Crystal & Symmetry & Theory & ΔHf [eV/atom] \\
\hline
CsTiSeS2 & P-1 & r²SCAN+rVV10 & -1.44 \\
BaCu2As2 & P4/mmm & r2SCAN meta-GGA & -0.55 \\
YCuOS & Pmmn, no. 59 & r2SCAN meta-GGA & -2.21 \\
La3MgZn4 & R-3m, no. 166 & r2SCAN meta-GGA & -0.29 \\
FrTbCdSe3 & Cmcm, no. 63 & r²SCAN+rVV10 & -1.59 \\
Mg2Pd8Te & Immm, no. 71 & r2SCAN meta-GGA & -0.40 \\
VBr2Cl & Cmcm, no. 63 & r²SCAN+U+rVV10 & -1.16 \\
SrCa2BiP & P4/mmm & r²SCAN+rVV10 & -1.12 \\